Calculated properties

At the DFT (r2SCAN) level, CuCa26S27 [I4/mmm, no. 139] shows a ρ_calc of 2.65 g/cm3, a formation energy with respect to competing phases of 32 meV atom⁻¹ and a cohesive energy of the solid of 4.90 eV per atom.

At the DFT (r2SCAN) level, Al2V2Re2O15 [R-3] shows a ρ_calc of 3.90 g/cm3, a formation energy with respect to competing phases of -4 meV atom⁻¹ and a cohesive energy of the solid of 5.89 eV per atom.

According to r²SCAN+rVV10, Cu2PbSiS4 [Pc, no. 7] (non-spin-polarized) has a formation energy of -0.52 eV per atom.

According to DFT (r2SCAN), cubic ReO3 [Pm-3m] has a magnetic moment per atom of 0.00 μB per atom.

At the RPBE level, Cu3Mg4As4(001) [P-42m, no. 111] shows an adsorption energy of intact H2O (RPBE) of -0.61 eV and a final-state energy EFS for H2O dissociation (adjacent fragments, RPBE) of 0.23 eV.

According to VASP (PBEsol with hybrid band edges), Ge grown at 840 °C and doped with Ga to 10^19.8 cm⁻³ (remark: in holes, at the solubility limit) has a log₁₀ of the upper limit on doping in cm⁻³ of 20.62.

According to B3LYP-D3(BJ) saddle energies with OrbMol vibrations in Eyring rates, HF with trifluoroacetic acid, 120 °C, 3000 Pa (remark: the pressure is the additive's, beside 1,000 Pa of HF) has an additive's share of the nitride etching rate of 1 and a log10 of the selectivity toward nitride of 8.54.

At the PET-MAD (on structures that it relaxed, not DFT) level, the (001) surface of CaRuP [P4/nmm] shows a MLIP activation barrier Ea for N2 dissociation from the gas phase at MLIP-optimized geometries of 1.32 eV and an activation energy for N2* dissociation (ML potential energies and geometries) of 1.68 eV.